Computed values

Cu<sub>2</sub>In<sub>2</sub>TeS<sub>3</sub> in C2 / BEEF-vdW / mixing energy relative to CuInS<sub>2</sub> and CuInTe<sub>2</sub> in the I-42d structure: 26.71 meV atom⁻¹